DFT results

Formula & System & Method & Remark & Integrated s spin density within the atom's PAW sphere [electrons] & Atomic p spin population (PAW sphere) [electrons] \\
\hline
amorphous InGaZnO$_4$ cooled from the melt at 3 K/ps & O atom (neighbours Zn at 1.97 Å (which has 3 O), In at 2.16 Å (6 O), In at 2.22 Å (6 O), In at 2.34 Å (4 O); 2.93 Å from the defect) at an O vacancy with one H 4.1 Å away (charge 0; as H on metal; the missing O was bonded to 1 In, 1 Ga and 1 Zn; the metals nearest to the vacant site are In at 2.2 Å, Zn at 2.3 Å, In at 2.5 Å, Zn at 2.5 Å and Zn at 3.2 Å) & HSE06 on r²SCAN geometries & a learned potential made the glass; the structure isn't a minimum in HSE06; it may ionize in a larger cell; this form is never the stable one in HSE06 & 0.010 & 0.032 \\